Relaxed structures from a DFT study of interstitial H near the interface of HfO2/SiO2 on Si(001)

They can include metastable forms and reference structures, such as a clean host or a free molecule. Learned potentials proposed many of the starting structures, and made any amorphous part.

A periodic cell (H5Hf33O130Si122, charge +1), relaxed in r2SCAN:
290
Lattice="10.8885 0 0 0 10.8885 0 1.0762 -0.3654 37.9438" pbc="T T T"
O 2.862 2.724 0.107
O 8.318 8.107 0.156
Si 9.461 9.264 0.246
Si 4.042 3.846 0.288
Si 1.599 1.734 0.416
Si 2.004 7.052 0.37
Si 4.103 9.385 0.404
Si 7.203 6.97 0.488
Si 7.516 1.811 0.608
Si 9.184 3.584 0.607
Si 0.243 8.152 1.533
Si 2.83 0.05 1.606
Si 8.493 0.014 1.711
Si 5.673 2.786 1.671
Si 3.033 5.465 1.708
Si 5.636 8.198 1.729
Si 0.11 2.771 1.846
Si 8.311 5.393 1.794
Si 4.269 1.376 2.979
Si 9.788 6.801 2.993
Si 1.531 9.534 2.992
Si 7.036 9.572 3.04
Si 1.567 4.163 3.066
Si 4.347 6.807 3.118
Si 9.792 1.297 3.187
Si 6.932 4.114 3.163
Si 5.634 0.028 4.38
Si 2.93 2.743 4.375
Si 8.355 2.709 4.435
Si 0.22 5.496 4.434
Si 2.916 8.192 4.377
Si 8.407 8.171 4.366
Si 5.648 5.477 4.534
Si 0.263 10.842 4.49
Si 1.61 1.377 5.788
Si 6.985 1.368 5.777
Si 4.254 4.087 5.798
Si 9.738 4.096 5.77
Si 7.062 6.844 5.804
Si 1.573 6.851 5.778
Si 4.288 9.545 5.759
Si 9.738 9.504 5.791
Si 8.366 0.003 7.111
Si 0.217 2.734 7.13
Si 5.641 2.736 7.134
Si 2.914 5.478 7.132
Si 5.665 8.197 7.137
Si 2.956 0.023 7.157
Si 8.397 5.455 7.159
Si 0.209 8.166 7.159
Si 4.319 1.385 8.521
Si 9.72 1.367 8.475
Si 1.565 4.122 8.49
Si 7.003 4.089 8.495
Si 4.297 6.815 8.491
Si 9.748 6.814 8.534
Si 1.573 9.535 8.497
Si 7.031 9.554 8.503
Si 11.06 -0.014 9.828
Si 2.96 2.791 9.834
Si 5.698 0.033 9.868
Si 8.35 2.714 9.85
Si 5.653 5.452 9.861
Si 11.102 5.451 9.884
Si 2.954 8.187 9.856
Si 8.372 8.184 9.876
Si 1.567 1.387 11.072
Si 9.687 4.092 11.194
Si 1.588 6.829 11.219
Si 6.993 6.824 11.223
Si 4.357 9.544 11.197
Si 7.031 1.366 11.288
Si 4.321 4.111 11.272
Si 9.71 9.544 11.268
Si 2.971 0.094 12.404
Si 11.064 2.663 12.431
Si 2.969 5.522 12.605
Si 8.345 5.471 12.576
Si 5.684 8.191 12.632
Si 11.114 8.182 12.582
Si 8.333 -0.031 12.699
Si 5.681 2.736 12.659
Si 1.531 4.048 13.71
Si 1.673 9.616 13.752
Si 4.284 1.319 13.935
Si 9.791 1.334 13.929
Si 9.737 6.825 13.938
Si 7.019 4.13 14.028
Si 4.256 6.926 14.047
Si 7.003 9.492 14.159
Si 2.627 2.525 15.064
Si 10.944 5.191 15.076
Si 0.564 0.196 15.169
Si 8.736 2.981 15.186
Si 3.282 8.778 15.225
Si 5.096 10.407 15.248
Si 5.855 5.776 15.308
Si 8.241 7.856 15.463
O 1.573 1.401 15.626
O 9.852 4.093 15.693
O 7.063 6.773 15.778
H 0.849 5.816 16.158
O 3.061 3.352 16.399
O 8.177 2.205 16.516
O 11.199 10.256 16.572
H 5.369 -0.048 16.65
O 5.111 5.417 16.718
O 2.49 8.651 16.694
O 8.906 8.116 16.958
Si 1.284 9.365 17.534
Si 2.593 3.4 17.943
O 6.473 3.565 17.912
Si 7.859 2.734 18.006
O 10.026 5.927 17.986
O 1.067 3.987 18.077
Si 5.307 4.664 18.119
Si 9.786 7.518 18.189
O 11.223 8.258 18.239
O 9.221 3.485 18.516
O 2.688 1.912 18.552
O 3.822 4.227 18.641
Si 10.5 4.509 18.631
O 1.966 10.266 18.699
O 7.456 1.516 18.967
O 5.935 5.597 19.294
Si 2.071 0.778 19.5
O 9.007 7.746 19.634
O 0.572 1.307 19.875
O 6.675 10.087 19.98
Si 7.542 0.562 20.246
O 10.726 4.767 20.209
O 9.136 0.267 20.442
Si 6.377 5.202 20.799
O 2.934 0.609 20.859
Si 10.4 1.052 21.037
O 7.825 4.559 21.091
Si 9.197 8.002 21.223
Hf 6.001 8.811 21.292
O 5.284 4.163 21.438
O 6.363 6.669 21.519
O 7.085 1.228 21.642
O 10.353 8.975 21.604
O 3.255 5.778 21.665
Hf 9.718 4.483 21.802
O 10.032 2.432 21.892
O 4.152 8.254 21.913
O 7.848 8.572 22.049
O 9.331 6.596 22.093
O 2.838 3.168 22.164
Si 3.888 4.382 22.184
O 1.55 7.718 22.153
O 11.069 0.306 22.32
Si 3.012 7.202 22.373
O 5.408 10.285 22.569
Hf 3.137 1.054 22.759
O 11.286 4.833 23.138
Hf 0.697 9.26 23.116
Hf 7.573 6.638 23.319
O 2.593 9.983 23.29
Hf 6.578 0.867 23.516
O 4.893 1.965 23.572
O 1.592 1.835 23.735
O 3.842 4.609 23.848
O 6.464 5.011 23.837
Hf 10.435 1.564 23.928
O 8.408 2.005 24.008
O 8.855 4.88 23.958
O 3.338 7.216 24.052
O 5.877 7.618 24.054
Hf 4.445 9.204 24.113
Hf 1.843 3.849 24.155
Hf 10.428 6.06 24.704
O 11.457 7.859 24.66
O 10.633 10.631 24.724
O 8.716 7.471 24.779
O 6.224 10.162 24.885
Hf 7.511 3.623 25.016
Hf 5.031 5.935 24.984
O 3.721 0.352 25.079
O 10.993 3.089 25.249
O 6.576 1.69 25.539
O 1.369 5.501 25.456
Hf 4.536 2.217 25.696
O 2.712 3.032 25.889
O 5.587 4.028 25.96
Hf 2.152 7.337 25.997
O 3.713 8.787 26.025
O 6.69 6.3 26.337
O 3.751 6.036 26.511
O 8.606 9.788 26.514
O 9.783 6.017 26.59
Hf 6.83 -0.214 26.733
Hf 8.293 7.609 26.762
Hf 10.53 10.435 26.769
O 1.457 0.795 26.855
O 7.988 3.764 26.928
O 1.286 9.144 26.869
Hf 3.026 10.49 26.898
O 9.925 1.469 27.033
Hf 0.941 2.735 27.123
O 4.691 0.929 27.366
O 6.481 8.863 27.561
Hf 6.501 4.947 27.888
O 9.977 7.97 28.001
O 1.928 6.92 28.062
O 7.262 1.161 28.193
O 10.391 3.927 28.204
O 2.243 3.805 28.301
Hf 8.883 2.506 28.362
O 4.912 3.701 28.51
Hf 3.366 5.5 28.49
O 8.03 6.183 28.549
Hf 9.967 5.882 28.705
O 5.213 6.422 28.853
O 2.775 9.734 28.876
O 10.62 10.359 28.868
Hf 0.828 8.531 28.97
Hf 5.578 1.878 29.185
O 0.912 1.883 29.358
O 7.313 3.508 29.436
Hf 5.754 8.356 29.382
O 5.414 10.528 29.701
O 3.719 1.531 29.902
O 11.066 6.943 30.097
Hf 2.352 3 30.178
O 9.254 1.881 30.295
O 2.854 5.139 30.371
O 7.374 8.226 30.36
Hf 3.594 10.381 30.53
Hf 10.912 0.511 30.568
O 9.534 4.663 30.753
O 4.403 8.494 30.895
O 0.884 9.372 30.888
O 5.892 2.431 31.304
Hf 7.967 3.321 31.337
O 1.948 0.847 31.598
O 1.054 3.661 31.664
Si 7.73 8.332 31.926
O 3.517 3.417 32.025
Si 10.583 4.48 31.968
O 7.047 4.917 32.07
Hf 11.173 7.848 32.128
O 9.176 7.741 32.17
H 6.864 1.292 32.303
O 2.38 7.22 32.254
O 9.987 0.175 32.37
O 7.579 9.884 32.365
Si 4.798 2.621 32.523
Hf 2.506 5.193 32.463
O 7.754 1.543 32.605
O 11.237 5.79 32.627
O 6.498 7.569 32.744
O 3.208 9.842 32.709
O 4.234 1.134 32.888
O 4.705 5.94 32.934
Si 8.549 0.105 33.025
Si 2.723 0.472 33.001
O 9.724 3.55 33.038
Hf 4.042 7.957 32.962
Si 6.349 5.926 33.101
O 5.438 3.311 33.849
O 11.132 8.726 33.903
O 1.9 0.775 34.315
O 2.439 5.195 34.417
O 7.16 5.815 34.504
O 8.304 0.034 34.617
Si 9.965 3.425 34.722
O 3.401 7.614 34.804
O 11.488 2.876 35.049
O 8.751 2.49 35.198
O 9.612 4.902 35.245
O 9.227 7.456 35.218
O 3.474 2.532 35.305
Si 10.723 8.134 35.347
Si 1.94 1.952 35.447
Si 5.102 2.78 35.383
Si 2.425 6.451 35.441
O 6.188 1.535 35.475
Si 8.462 6.05 35.473
Si 7.798 1.234 35.6
O 11.798 6.973 35.675
O 5.457 3.777 36.614
O 10.791 9.216 36.581
O 1.852 1.271 36.906
O 2.841 5.895 36.903
O 7.856 5.977 36.97
O 8.136 0.812 37.094
H 5.824 9.593 37.133
H 10.708 3.617 37.198
O 4.099 7.883 37.859

A periodic cell (H5Hf33O130Si122, charge +1), relaxed in r2SCAN:
290
Lattice="10.8885 0 0 0 10.8885 0 1.0762 -0.3654 37.9438" pbc="T T T"
O 2.843 2.752 0.132
O 8.3 8.12 0.162
Si 4.02 3.877 0.308
Si 9.439 9.28 0.256
Si 1.573 1.772 0.444
Si 1.973 7.056 0.39
Si 4.071 9.392 0.406
Si 7.488 1.804 0.535
Si 7.168 6.999 0.496
Si 9.158 3.591 0.595
Si 0.216 8.163 1.544
Si 2.801 0.063 1.603
Si 5.661 2.784 1.644
Si 8.46 0.034 1.698
Si 3.007 5.479 1.732
Si 5.607 8.22 1.743
Si 8.28 5.399 1.78
Si 0.075 2.794 1.868
Si 4.252 1.385 2.967
Si 9.758 6.804 2.991
Si 1.509 9.545 2.996
Si 7.015 9.591 3.042
Si 6.91 4.111 3.15
Si 1.54 4.177 3.083
Si 4.326 6.821 3.131
Si 9.759 1.305 3.188
Si 5.61 0.041 4.381
Si 2.911 2.747 4.372
Si 8.33 2.717 4.437
Si 0.191 5.509 4.443
Si 2.893 8.204 4.385
Si 8.383 8.178 4.363
Si 0.235 -0.04 4.489
Si 5.628 5.474 4.528
Si 1.59 1.38 5.785
Si 6.963 1.374 5.78
Si 4.235 4.089 5.798
Si 9.716 4.1 5.773
Si 7.041 6.843 5.799
Si 1.55 6.859 5.782
Si 9.717 9.506 5.791
Si 4.269 9.553 5.761
Si 8.345 0.005 7.11
Si 5.62 2.739 7.138
Si 11.087 2.736 7.129
Si 2.894 5.479 7.13
Si 5.646 8.197 7.134
Si 2.935 0.026 7.158
Si 8.377 5.458 7.161
Si 11.077 8.17 7.163
Si 4.301 1.384 8.523
Si 9.703 1.366 8.473
Si 1.549 4.12 8.489
Si 6.985 4.089 8.497
Si 4.28 6.813 8.489
Si 9.731 6.813 8.536
Si 1.557 9.535 8.5
Si 7.014 9.551 8.501
Si 11.043 -0.016 9.829
Si 8.335 2.711 9.85
Si 2.943 2.789 9.835
Si 5.681 0.027 9.868
Si 11.087 5.447 9.883
Si 5.635 5.451 9.861
Si 2.938 8.183 9.856
Si 8.355 8.182 9.876
Si 1.553 1.382 11.072
Si 9.675 4.085 11.194
Si 1.574 6.822 11.22
Si 6.979 6.82 11.222
Si 4.344 9.534 11.199
Si 7.018 1.359 11.286
Si 4.306 4.107 11.272
Si 9.695 9.539 11.268
Si 2.957 0.085 12.401
Si 11.053 2.656 12.432
Si 2.955 5.514 12.607
Si 8.333 5.464 12.572
Si 5.673 8.181 12.636
Si 11.099 8.175 12.582
Si 8.32 -0.038 12.7
Si 5.668 2.728 12.655
Si 1.522 4.037 13.714
Si 1.664 9.604 13.75
Si 4.274 1.306 13.929
Si 9.784 1.321 13.929
Si 9.725 6.813 13.937
Si 7.011 4.118 14.022
Si 4.25 6.909 14.052
Si 6.996 9.481 14.163
Si 2.62 2.508 15.061
Si 10.931 5.179 15.076
Si 0.556 0.181 15.171
Si 8.727 2.968 15.181
Si 3.278 8.764 15.218
Si 5.086 10.398 15.246
Si 5.851 5.755 15.312
Si 8.232 7.84 15.466
O 1.564 1.388 15.627
O 9.839 4.081 15.696
O 7.05 6.761 15.784
H 0.833 5.807 16.159
O 3.068 3.323 16.401
O 8.164 2.186 16.508
H 5.352 -0.056 16.649
O 11.198 10.241 16.576
O 5.125 5.37 16.725
O 2.489 8.632 16.688
O 8.904 8.088 16.962
Si 1.284 9.341 17.529
Si 2.59 3.367 17.94
O 6.461 3.502 17.948
Si 7.86 2.691 18.007
O 10.025 5.896 17.992
O 1.063 3.955 18.063
Si 5.306 4.617 18.127
Si 9.791 7.488 18.186
O 11.228 8.226 18.23
O 9.218 3.453 18.512
O 2.674 1.881 18.555
O 3.817 4.192 18.646
Si 10.499 4.473 18.623
O 1.968 10.231 18.703
O 7.497 1.455 18.963
O 5.936 5.55 19.302
Si 2.076 0.74 19.504
O 9.028 7.716 19.639
O 0.581 1.253 19.912
O 6.69 10.041 19.989
O 10.736 4.71 20.203
Si 7.564 0.512 20.251
O 9.152 0.198 20.469
Si 6.388 5.156 20.801
O 2.954 0.572 20.854
Si 10.41 0.988 21.07
O 7.837 4.514 21.097
Si 9.236 7.955 21.226
Hf 6.027 8.772 21.309
O 5.309 4.114 21.461
O 6.386 6.624 21.52
O 7.106 1.192 21.64
O 10.4 8.914 21.62
O 3.285 5.723 21.687
Hf 9.731 4.412 21.795
O 10.041 2.369 21.918
O 4.174 8.213 21.899
O 9.371 6.54 22.086
O 7.883 8.52 22.051
O 2.858 3.121 22.186
Si 3.916 4.329 22.213
O 1.583 7.665 22.189
O 11.068 0.243 22.363
Si 3.053 7.153 22.384
O 5.404 10.269 22.561
Hf 3.18 1.008 22.749
O 11.313 4.746 23.124
Hf 0.735 9.213 23.139
Hf 7.608 6.592 23.301
O 2.627 9.953 23.315
Hf 6.593 0.837 23.516
O 4.912 1.94 23.572
O 1.627 1.754 23.755
O 3.877 4.546 23.881
O 8.887 4.818 23.945
O 6.495 4.989 23.871
Hf 10.455 1.496 23.972
O 8.43 1.941 24.033
O 3.394 7.159 24.049
O 5.92 7.593 24.036
Hf 4.49 9.171 24.124
Hf 1.867 3.776 24.169
Hf 10.493 6.001 24.644
O 8.789 7.398 24.747
O 11.487 7.828 24.686
O 10.607 10.565 24.798
O 6.315 10.128 24.857
Hf 7.54 3.582 25.016
Hf 5.054 5.926 24.994
O 3.83 0.307 25.13
O 11.017 3.006 25.282
O 1.419 5.456 25.406
O 6.577 1.678 25.553
Hf 4.546 2.231 25.713
O 2.709 2.994 25.924
O 5.629 4.038 25.998
Hf 2.168 7.295 26.012
O 3.675 8.739 25.97
O 6.694 6.395 26.398
O 3.778 6.012 26.52
O 9.883 5.953 26.56
Hf 6.825 -0.179 26.738
Hf 8.47 7.449 26.736
O 8.535 9.624 26.72
Hf 10.524 10.345 26.843
O 1.501 0.708 26.935
O 8.02 3.785 26.907
O 1.345 9.113 26.935
Hf 3.139 10.452 26.932
O 9.914 1.374 27.1
Hf 0.961 2.645 27.174
O 4.644 1.07 27.432
O 5.791 9.338 27.647
Hf 6.54 4.96 27.901
O 10.109 7.894 27.998
O 1.927 6.833 28.055
O 7.208 1.183 28.237
O 10.413 3.883 28.209
O 2.235 3.749 28.343
Hf 8.861 2.504 28.377
O 4.894 3.791 28.523
Hf 3.389 5.41 28.485
O 8.138 6.144 28.522
Hf 10.069 5.835 28.768
O 5.204 6.434 28.855
O 3.077 9.596 28.877
O 10.647 10.273 28.94
Hf 0.947 8.488 28.977
Hf 5.553 1.981 29.233
Hf 5.457 8.365 29.34
O 0.912 1.858 29.393
O 7.295 3.515 29.41
O 3.655 1.517 29.917
O 5.471 -0.123 30.139
O 11.148 6.973 30.137
O 7.185 8.33 30.181
O 9.271 1.901 30.27
Hf 2.314 3.002 30.253
O 2.866 5.153 30.375
Hf 10.853 0.524 30.59
O 9.551 4.723 30.724
Hf 3.373 10.428 30.66
H 6.138 -0.28 30.84
O 1.186 9.43 30.86
O 4.367 8.631 31.009
O 5.811 2.604 31.266
Hf 7.911 3.315 31.4
O 1.894 0.931 31.693
O 1.027 3.772 31.695
Si 7.668 8.478 31.725
O 9.18 8.019 31.908
Si 10.547 4.589 31.985
O 3.471 3.45 32.089
O 7.067 4.994 32.061
Hf 11.173 7.954 32.12
O 7.403 10.045 32.117
O 9.85 0.075 32.275
O 2.38 7.285 32.293
Si 4.8 2.676 32.549
Hf 2.49 5.256 32.469
O 7.795 1.743 32.577
O 11.185 5.918 32.637
O 6.571 7.651 32.659
O 3.136 9.918 32.82
Si 8.358 0.272 32.876
O 4.215 1.193 32.925
O 4.726 6.057 32.936
Si 2.702 0.567 33.098
O 9.708 3.671 33.062
Si 6.379 6.031 33.06
Hf 4.01 8.026 33.051
O 5.407 3.39 33.875
O 11.117 8.75 33.913
O 1.852 0.856 34.389
O 2.421 5.245 34.417
O 8.129 0.061 34.48
O 7.127 5.915 34.495
Si 9.922 3.481 34.735
O 3.359 7.656 34.874
O 11.461 2.973 35.074
O 8.753 2.489 35.19
O 9.198 7.5 35.208
O 3.44 2.615 35.34
O 9.54 4.937 35.298
Si 5.073 2.855 35.404
Si 10.694 8.163 35.359
Si 7.75 1.246 35.532
O 6.145 1.608 35.509
Si 1.903 2.055 35.497
Si 8.413 6.109 35.484
Si 2.383 6.474 35.472
O 11.754 6.989 35.691
O 5.419 3.847 36.643
O 10.772 9.241 36.593
O 1.806 1.356 36.946
O 2.789 5.896 36.927
O 8.13 0.789 37.019
O 7.787 6.05 36.973
H 5.792 9.59 37.131
H 10.722 3.651 37.211
O 4.074 7.88 37.87

A periodic cell (H5Hf33O130Si122, charge -1), relaxed in r2SCAN:
290
Lattice="10.8885 0 0 0 10.8885 0 1.0762 -0.3654 37.9438" pbc="T T T"
O 2.84 2.725 0.139
Si 4.028 3.845 0.241
O 8.315 8.108 0.209
Si 9.463 9.259 0.247
Si 2.02 7.064 0.318
Si 1.579 1.723 0.393
Si 4.122 9.409 0.409
Si 7.522 1.792 0.536
Si 7.2 6.959 0.477
Si 9.187 3.58 0.584
Si 0.253 8.142 1.514
Si 2.828 0.058 1.603
Si 5.677 2.777 1.615
Si 8.491 0.019 1.698
Si 3.03 5.468 1.672
Si 5.639 8.194 1.728
Si 0.101 2.763 1.838
Si 8.312 5.38 1.784
Si 4.278 1.384 2.957
Si 1.569 4.163 3.04
Si 9.794 6.794 2.976
Si 1.533 9.527 2.979
Si 7.04 9.573 3.031
Si 6.926 4.095 3.136
Si 4.339 6.8 3.102
Si 9.786 1.294 3.181
Si 5.634 0.029 4.367
Si 2.935 2.747 4.356
Si 8.35 2.705 4.427
Si 0.222 5.489 4.421
Si 2.916 8.187 4.369
Si 8.413 8.168 4.352
Si 5.646 5.466 4.511
Si 0.262 10.836 4.477
Si 4.289 9.543 5.748
Si 1.613 1.376 5.77
Si 6.983 1.363 5.773
Si 4.255 4.085 5.79
Si 9.738 4.093 5.759
Si 1.572 6.846 5.77
Si 7.062 6.837 5.785
Si 9.74 9.5 5.784
Si 2.957 0.022 7.146
Si 8.366 -0.002 7.106
Si 0.219 2.73 7.12
Si 5.64 2.734 7.129
Si 2.914 5.475 7.127
Si 8.397 5.453 7.15
Si 5.668 8.193 7.124
Si 0.21 8.161 7.154
Si 4.317 1.384 8.517
Si 9.722 1.364 8.469
Si 1.565 4.118 8.486
Si 7.004 4.087 8.49
Si 4.3 6.814 8.485
Si 9.747 6.81 8.531
Si 1.575 9.534 8.491
Si 7.031 9.548 8.499
Si 11.062 -0.016 9.827
Si 8.354 2.712 9.848
Si 2.958 2.788 9.836
Si 5.698 0.03 9.865
Si 11.102 5.446 9.883
Si 5.654 5.451 9.858
Si 2.957 8.186 9.852
Si 8.372 8.18 9.877
Si 1.565 1.385 11.078
Si 9.688 4.088 11.199
Si 1.59 6.826 11.216
Si 6.993 6.818 11.227
Si 4.357 9.544 11.198
Si 7.032 1.365 11.287
Si 4.322 4.112 11.274
Si 9.712 9.541 11.268
Si 2.97 0.091 12.411
Si 11.065 2.661 12.443
Si 2.97 5.524 12.61
Si 8.343 5.462 12.585
Si 5.684 8.191 12.634
Si 11.117 8.179 12.584
Si 8.337 -0.032 12.699
Si 5.685 2.737 12.662
Si 1.536 4.049 13.719
Si 1.672 9.613 13.76
Si 4.285 1.321 13.938
Si 9.788 1.33 13.941
Si 9.739 6.819 13.938
Si 7.017 4.124 14.047
Si 4.258 6.933 14.055
Si 7.01 9.488 14.16
Si 2.633 2.53 15.08
Si 10.943 5.188 15.085
Si 0.562 0.191 15.182
Si 8.73 2.966 15.216
Si 3.286 8.79 15.241
Si 5.105 10.413 15.248
Si 5.852 5.779 15.322
Si 8.253 7.855 15.47
O 1.574 1.401 15.61
O 9.85 4.087 15.683
O 7.07 6.773 15.768
H 0.85 5.819 16.16
O 3.06 3.34 16.418
O 8.191 2.185 16.545
H 5.384 -0.039 16.646
O 11.213 10.267 16.586
O 5.095 5.44 16.72
O 2.507 8.686 16.709
O 8.93 8.12 16.946
Si 1.3 9.391 17.572
O 6.48 3.59 17.845
Si 7.852 2.746 18.034
Si 2.593 3.401 17.973
O 10.035 5.938 17.98
O 1.068 4 18.071
Si 5.317 4.681 18.127
Si 9.797 7.529 18.204
O 11.241 8.261 18.23
O 9.223 3.502 18.505
O 2.683 1.921 18.588
O 3.831 4.237 18.637
Si 10.504 4.524 18.655
O 1.972 10.294 18.727
O 7.402 1.567 19.016
O 5.968 5.606 19.277
Si 2.076 0.797 19.571
O 9.012 7.785 19.621
O 0.566 1.316 19.899
O 6.638 10.123 20.023
O 10.741 4.788 20.215
Si 7.51 0.593 20.298
O 9.116 0.321 20.425
Si 6.402 5.254 20.806
O 2.934 0.636 20.919
Si 10.378 1.085 21.061
O 7.843 4.583 21.063
Si 9.207 8.053 21.22
O 5.282 4.232 21.419
Hf 5.973 8.876 21.389
O 6.41 6.737 21.477
O 3.226 5.813 21.639
O 10.386 9.013 21.555
O 7.072 1.237 21.698
O 4.114 8.269 21.697
Hf 9.73 4.521 21.836
O 10.025 2.474 21.895
O 9.339 6.637 22.063
O 1.545 7.764 22.141
O 7.881 8.634 22.062
O 2.882 3.189 22.187
Si 3.889 4.44 22.184
O 11.018 0.331 22.341
Si 3.019 7.263 22.321
O 5.296 10.373 22.628
Hf 3.216 1.093 22.844
O 11.309 4.839 23.144
Hf 0.697 9.294 23.121
Hf 7.6 6.723 23.319
O 2.594 10.011 23.338
Hf 6.548 0.904 23.6
O 1.605 1.84 23.732
O 4.925 2.046 23.652
O 6.478 5.103 23.747
O 3.832 4.715 23.825
O 8.87 4.906 23.928
Hf 10.443 1.595 23.966
O 8.4 2.032 24.008
O 3.366 7.322 24.005
O 5.877 7.714 23.974
Hf 1.888 3.851 24.178
Hf 4.417 9.307 24.232
O 11.467 7.867 24.646
Hf 10.443 6.056 24.732
O 10.638 10.647 24.716
O 8.757 7.477 24.786
Hf 7.495 3.662 24.946
Hf 5.046 6 24.939
O 6.273 10.158 24.899
O 3.782 0.371 25.151
O 11.03 3.121 25.256
O 1.403 5.521 25.454
O 6.587 1.687 25.609
O 5.608 4.086 25.814
O 2.753 3.04 25.888
Hf 4.608 2.243 25.997
Hf 2.148 7.356 25.984
O 3.723 8.78 26.102
O 6.722 6.264 26.265
O 3.761 6.057 26.484
O 8.632 9.74 26.536
O 9.826 6.018 26.609
O 1.498 0.801 26.849
O 8.022 3.742 26.843
Hf 8.313 7.571 26.789
Hf 10.525 10.465 26.771
Hf 6.817 10.592 26.789
O 1.26 9.131 26.89
O 9.952 1.5 26.985
Hf 3.013 10.447 27.035
Hf 0.97 2.733 27.156
O 4.81 0.651 27.431
O 6.516 8.727 27.54
Hf 6.488 4.825 27.783
O 5.041 3.211 28.026
O 1.908 6.942 28.053
O 9.924 7.914 28.105
O 7.381 1.047 28.202
O 10.409 3.938 28.198
Hf 8.892 2.511 28.345
O 2.324 3.781 28.311
Hf 3.273 5.551 28.478
O 7.987 6.109 28.496
Hf 9.931 5.856 28.786
O 5.223 6.19 28.784
O 10.59 10.373 28.817
Hf 11.671 8.548 29.007
O 2.727 9.785 28.98
Hf 5.682 1.705 29.217
O 0.916 1.893 29.287
O 7.253 3.429 29.375
Hf 5.79 8.162 29.353
O 5.555 10.341 29.69
O 3.776 1.427 29.907
O 11.119 6.892 30.119
Hf 2.381 2.901 30.207
O 9.259 1.909 30.255
O 3.029 5.035 30.366
O 7.375 8.077 30.382
Hf 10.865 0.524 30.564
O 4.235 8.219 30.62
Hf 3.82 10.27 30.645
O 9.495 4.681 30.744
O 11.551 9.379 30.88
O 5.819 2.447 31.228
Hf 7.894 3.231 31.378
O 1.797 0.99 31.576
O 1.047 3.752 31.554
Si 10.566 4.516 31.939
Si 7.756 8.345 31.93
O 3.455 3.325 32.102
O 7.051 4.892 32.097
O 2.369 7.204 32.209
O 9.185 7.715 32.21
Hf 11.187 7.852 32.155
O 7.643 9.919 32.223
O 9.956 0.25 32.342
H 5.063 9.629 32.29
Hf 2.524 5.208 32.42
Si 4.763 2.486 32.479
O 7.778 1.691 32.614
O 2.807 9.756 32.576
O 11.224 5.793 32.661
O 4.124 0.988 32.758
O 6.524 7.578 32.762
Si 8.453 0.259 32.907
Si 2.557 0.423 32.911
O 4.72 5.962 32.907
Hf 4.105 8.032 32.854
O 9.771 3.567 33.041
Si 6.359 5.936 33.085
O 5.405 3.17 33.816
O 11.125 8.754 33.927
O 1.856 0.747 34.302
O 2.481 5.215 34.392
O 8.24 0.041 34.526
O 7.163 5.815 34.513
Si 9.968 3.418 34.694
O 3.455 7.671 34.744
O 11.489 2.872 35.076
O 8.771 2.489 35.233
O 3.464 2.467 35.33
O 9.616 4.883 35.274
O 9.256 7.436 35.273
Si 10.746 8.132 35.347
Si 1.92 1.917 35.42
Si 5.087 2.726 35.356
Si 2.491 6.503 35.363
Si 7.805 1.214 35.54
Si 8.469 6.034 35.461
O 6.187 1.521 35.562
O 11.862 7.011 35.684
O 5.41 3.77 36.58
O 10.793 9.21 36.603
O 2.911 5.938 36.846
O 1.832 1.243 36.903
O 8.184 0.759 37.042
O 7.857 5.968 36.975
H 10.759 3.648 37.208
H 5.859 9.624 37.156
O 4.111 7.918 37.878
